Calculated properties

Ti2Ag [I4/mmm] was studied in DFT-r2SCAN, where its density of electronic states g(E) within roughly 0.2 eV on either side of the Fermi level equals 0.578 states/eV per atom and its ⟨v_F⟩ equals 3.850 10⁵ m/s.